Calculated properties

Within r2SCAN+rVV10, ScAgGa(11-20) surface (space group P63/mmc, No. 194) (4.4-Å-thick slab) is found to have a density of states within about 0.2 eV of the Fermi level of 0.751 states/eV per atom.

Within DFT (r2SCAN), neutral vanadium on the Cr site in V5Cr (space group Cmmm, No. 65) (24-atom supercell) is found to have a density of states within about 0.4 eV of the Fermi level of 1.371 states/eV per atom.

Within BEEF-vdW, Sr8TeSe3H8 (space group C2/m, No. 12) (remark: doubtful: it includes the strain energy of another functional's geometry) is found to have a formation energy of -1.1 eV per atom.

Ta3W4N7 (space group P-6m2) was studied in PET-MAD-S 1.6 (machine-learned potential), where its shear modulus (Hill average) equals 136.5 GPa, its Young's modulus (Hill average) equals 354.9 GPa, its elastic constant C11 equals 492.3 GPa, its elastic constant C12 equals 188.1 GPa, its elastic constant C13 equals 183.2 GPa and its elastic constant C33 equals 578.0 GPa.

Sc2Zr2O7(110) surface (space group C2/m, No. 12) (15.8-Å-thick slab) was studied in r2SCAN+rVV10, where its ionization potential equals 7.1 eV.

A Zr-for-Ga substitution (Zr_Ga) in B2 CoGa (space group Pm-3m, No. 221) (1 in every 16 substituted) was studied in PBEsol+DMFT, where its largest lasting moment of a d shell in the paramagnet equals 0.256 μB and its largest instantaneous moment of a d shell equals 1.384 μB.

A Sb-for-vanadium substitution (Sb_V) (12-fold site) in V5S4 (space group I4/m, No. 87) (1 in every 15 substituted) was studied in AM05, where its density of states within about 0.4 eV of the Fermi level equals 0.789 states/eV per atom.

Li2Cu2In8AsP3S8 (space group Pm, No. 6) was studied in DFT (r2SCAN), where its volume equals 23 Å³ per atom.

Pt3TeSSe4 (space group P3, No. 143) was studied in HSE12s, where its density of states within about 0.4 eV of the Fermi level equals 0.141 states/eV per atom.

chalcopyrite LiAlTe2(110) surface (20.2-Å-thick slab) was studied in HISS (remark: doubtful: it includes the strain energy of another functional's geometry), where its surface energy equals 0.4 J/m².

Within hybrid DFT (HSE06), a freestanding sheet of HMnCl3 (space group P-1, No. 2) (1L nanosheet) (remark: not the ground state) is found to have an ionization potential of 7.4 eV.

Within hybrid DFT (HSE06), a (001) film of Pd6NiAl2 (about 12 Å thick ({110} on the underlying tetragonal axes), with Ga for the outermost Al) is found to have a calculated band gap of 0.0 eV.